{"compound": "Sn4PSe3", "space_group": "I4/mmm", "system": "(100)-oriented surface, 11.6 Å film", "method": "HISS", "remark": "doubtful: it includes the strain energy of another functional's geometry", "E_surf [J m-2]": 0.15}
{"compound": "BaSiTe3", "space_group": "P-1", "system": "(010)-oriented surface, 7.7 Å film", "method": "SCAN", "remark": "doubtful: it includes the strain energy of another functional's geometry", "E_surf [J m-2]": 0.24}
{"compound": "FeLaCN", "space_group": "P4/nmm", "system": "(100)-oriented surface, 7.2 Å film", "method": "BLYP", "remark": "doubtful: it includes the strain energy of another functional's geometry", "E_surf [J m-2]": 1.43}
{"compound": "CoRuTi2Si2", "space_group": "Pmn2_1", "system": "(100)-oriented surface, 5.7 Å film", "method": "DFT (PBEsol)", "E_surf [J m-2]": 2.61}
{"compound": "Ga2O3 (gallium oxide)", "space_group": "Pbcn", "system": "(010)-oriented surface, 10.0 Å film", "method": "HSE06 hybrid DFT", "E_surf [J m-2]": 1.59}
{"compound": "anatase hafnium oxide", "space_group": "I4_1/amd", "system": "(110)-oriented surface, 5.6 Å film", "method": "DFT (PBEsol)", "E_surf [J m-2]": 1.66}
{"compound": "β-strontium cyanamide", "system": "(10-10)-oriented surface, 4.6 Å film", "method": "DFT (PBEsol)", "E_surf [J m-2]": 0.96}
{"compound": "CuFe4Hf5", "space_group": "P4/mmm", "system": "(101)-oriented surface, 9.1 Å film", "method": "HSE06 hybrid DFT", "remark": "doubtful: it includes the strain energy of another functional's geometry", "E_surf [J m-2]": 2.92}
{"compound": "WCrB2", "space_group": "I41md", "system": "(110) surface, 6.4 Å film", "method": "HISS", "remark": "doubtful: it includes the strain energy of another functional's geometry", "E_surf [J m-2]": 3.04}
{"compound": "NbAu2Ag", "space_group": "R3m", "system": "(11-20) surface, 7.3 Å film", "method": "r2SCAN meta-GGA", "E_surf [J m-2]": 1.35}
{"compound": "PdPbF6", "space_group": "R-3m", "system": "(11-20) surface, 3.7 Å film", "method": "r2SCAN meta-GGA", "E_surf [J m-2]": 0.24}
{"compound": "PbZrO3", "space_group": "P21/c", "system": "(100) surface, 13.9 Å film", "method": "HSE06 hybrid DFT", "E_surf [J m-2]": 0.37}
{"compound": "TiTaGe", "space_group": "I4/mmm", "system": "(001) surface, 21.2 Å film", "method": "DFT-LDA", "remark": "doubtful: it includes the strain energy of another functional's geometry", "E_surf [J m-2]": 1.58}
{"compound": "matlockite-type cerium oxychloride", "system": "(100)-oriented surface, 4.0 Å film", "method": "PBEsol+U", "E_surf [J m-2]": 0.53}
{"compound": "Nb2TaSi2", "space_group": "P4/mbm", "system": "(100)-oriented surface, 13.4 Å film", "method": "HSE06 hybrid DFT", "remark": "doubtful: it includes the strain energy of another functional's geometry", "E_surf [J m-2]": 2.68}
{"compound": "AgDySb2", "space_group": "P4/nmm", "system": "(100)-oriented surface, 4.3 Å film", "method": "PET-OMat-S (machine-learned potential)", "E_surf [J m-2]": 0.68}
{"compound": "Sn5PbSe6", "space_group": "C2/m", "system": "(010)-oriented surface, 12.7 Å film", "method": "BEEF-vdW", "remark": "doubtful: it includes the strain energy of another functional's geometry", "E_surf [J m-2]": 0.24}
{"compound": "Bi2Hg", "space_group": "P-3m1", "system": "(10-10)-oriented surface, 3.9 Å film", "method": "HSE06 hybrid DFT", "remark": "doubtful: it includes the strain energy of another functional's geometry", "E_surf [J m-2]": 0.28}
{"compound": "In2PAs", "space_group": "Pmc21", "system": "(010) surface, 7.3 Å film", "method": "optB86b-vdW", "remark": "doubtful: it includes the strain energy of another functional's geometry", "E_surf [J m-2]": 0.56}
{"compound": "Cu2TlKCl4", "space_group": "I222", "system": "(010)-oriented surface, 7.4 Å film", "method": "DFT (PBEsol)", "remark": "doubtful: the cells may differ in a second way, such as a distortion that only some of them made, so their differences needn't come from the stated change", "E_surf [J m-2]": 0.14}
{"compound": "W2Nb", "space_group": "P-3m1", "system": "(10-10)-oriented surface, 7.8 Å film", "method": "DFT-LDA", "remark": "doubtful: it includes the strain energy of another functional's geometry", "E_surf [J m-2]": 3.62}
{"compound": "NbTaCr2C4", "space_group": "R-3m", "system": "(11-20)-oriented surface, 4.6 Å film", "method": "SevenNet-0 (machine-learned potential)", "E_surf [J m-2]": 2.41}
{"compound": "GaPt2Fe", "space_group": "I4/mmm", "system": "(100)-oriented surface, 3.9 Å film", "method": "SCAN+rVV10", "remark": "doubtful: it includes the strain energy of another functional's geometry", "E_surf [J m-2]": 2.16}
{"compound": "Co3Mn2Si", "space_group": "Cmmm", "system": "(010)-oriented surface, 11.9 Å film", "method": "DFT (PBEsol)", "E_surf [J m-2]": 2.29}